Computed values

crystal; space group; case; theory; remark; result; measured
(001)-oriented Co₃Cu₄ surface; I4/mmm; slab: large; r2SCAN meta-GGA; -; "C adsorption energy (r2SCAN) 2.36 eV; O adsorption energy (r2SCAN) 0.21 eV; E_ads(C) − E_ads(O) (r2SCAN) 2.16 eV"; -
Mg₂In₂Se₅; R3m; -; r²SCAN+U+rVV10; -; "shear elastic modulus 17 GPa; tensile modulus 44 GPa"; -
DyCo₂Ga; Pmma; -; r2SCAN meta-GGA; -; "shear elastic modulus 48 GPa; tensile modulus 125 GPa"; -
Sc₃Pb₂N₂; P3̄m1; -; r2SCAN meta-GGA; -; E_f -1.3 eV per atom; -
Li₁₁(PO₄)₄; P2₁/m; -; r2SCAN meta-GGA; -; "shear elastic modulus 37 GPa; tensile modulus 94 GPa"; -
(110)-oriented YNi₄Sn surface; F4̄3m; non-spin-polarized; r2SCAN meta-GGA; -; surface energy 1.6 J/m^2; -
X1-LSO; -; -; r²SCAN+rVV10; -; "Debye velocity vD 2.85 km s⁻¹; max. P-wave velocity VP over all directions 6.20 km s⁻¹; minimum acoustic velocity v_min over all propagation directions 1.46 km s⁻¹; characteristic acoustic impedance of the polycrystalline material 39.7 MRayl; Cahill minimum thermal conductivity κ_min at room temperature 0.97 W m⁻¹ K⁻¹"; -
CaZn3Al2; P6/mmm; -; r2SCAN meta-GGA; -; V/N 18 A^3/atom; -
CuAlF4; P21/c; -; r2SCAN meta-GGA; -; E_f -2.9 eV per atom; -
MnTa12Mo11O48; Fmmm; -; r²SCAN+U; -; "ρ 7.83 g/cc; decomposition energy (negative if stable) 37 meV/atom"; -
HfZrO₄ (HZO); P2₁; Ag interstitial; the study of a defect (r²SCAN, against HSE06's band edges); -; "defect formation energy E_f (EF at midgap, most favorable chemical potentials) 5.68 eV; silver interstitial defect formation energy relative to the pure element, with the Fermi level at midgap 5.68 eV"; -
YTe3; Cmcm; -; r²SCAN+rVV10; -; net magnetization 0.0 μ_B/atom; -
CsRbNi₁₈In₁₆Sb₄; R3m; -; r²SCAN+rVV10; -; "ρ 7.90 g/cc; decomposition energy (negative if stable) 27 meV/atom; atomization energy per atom 3.84 eV per atom; DOS at EF 0.49 per eV per atom"; -
CsLi₃Ni₁₀Te₂O₁₈; C2/m; -; r²SCAN+U; the magnetic order is undecided; net magnetization 0.1 μ_B/atom; -
CaYAlGeO₆; Ibca; -; r2SCAN meta-GGA; -; "shear elastic modulus 75 GPa; tensile modulus 193 GPa"; -
Ba₃In₃Ge₂TaO₁₄; P3; -; HSE06 hybrid DFT; -; "calculated minimum direct energy gap 4.44 eV; calculated Eg^SOC 4.41 eV; ρ 5.97 g/cc; decomposition energy (negative if stable) 16 meV/atom"; -
Pb₅Cd₃S₈; R3̄m; -; r²SCAN+rVV10; -; "shear elastic modulus 29 GPa; tensile modulus 76 GPa"; -
zinkosite (zinc sulfate); -; -; r2SCAN meta-GGA; -; "ρ 3.91 g/cc; decomposition energy (negative if stable) -50 meV/atom; atomization energy per atom 4.20 eV per atom"; density = 3.8 g/cm³ (orthorhombic, 298 K), cohesive energy = 2389 kJ/mol (enthalpy of atomisation at 298.15 K)
Cu9O2; Immm; -; r2SCAN meta-GGA; -; V/N 12 A^3/atom; -
TiS₂ (titanium disulfide); P6₃/mmc; -; optB86b-vdW; -; "ρ 3.35 g/cc; decomposition energy (negative if stable) 144 meV/atom; DOS at EF 0.35 per eV per atom"; TiS2 (P-3m1): density = 3.22 g/cm³ (293 K)
TiTa₂Si₆; C222; -; r2SCAN meta-GGA; -; V/N 14 A^3/atom; -
V₃O₇ (trivanadium heptoxide); Cc; -; r²SCAN+rVV10; -; net magnetization 0.1 μ_B/atom; -
Y5N3Te3; Cmcm; -; r2SCAN meta-GGA; -; compression modulus 29 GPa; -
CaPb₂ZnTe₂O₁₂; P3̄; -; HSE06 hybrid DFT; -; calculated energy band gap 2.8 eV; -
CuAlSi₂N₄; Pc; -; r2SCAN meta-GGA; -; net magnetization 0.0 μ_B/atom; -
AlGeTe; P-3m1; -; HSE06 hybrid DFT; -; calculated energy band gap 1.3 eV; -
CaHfN₂; P4/nmm; -; derived from a search for surface states (r²SCAN); may differ on a face or cut of like energy; fraction of the bulk semilocal band gap retained at the surface 96 %; -
Sc₄Os₃In; Cmmm; -; r2SCAN meta-GGA; -; net magnetization 0.0 μ_B/atom; -
CuTiSe2; P21/m; -; r2SCAN meta-GGA; -; calculated energy band gap 0.0 eV; -
(131)-oriented TaMo₅N₉ surface; Cm; -; r2SCAN meta-GGA; -; surface energy 2.1 J/m^2; -
Cu₇CoW₈O₃₂; P1; -; r2SCAN meta-GGA; -; net magnetization 0.0 μ_B/atom; -
Hf6W3Mo2Re6Zn; C2; pair: Re W; a learned potential, in random cells that it relaxed and DFT didn't; -; E_ord (MLIP energies, cells relaxed with the MLIP and not DFT) 10 meV/atom; -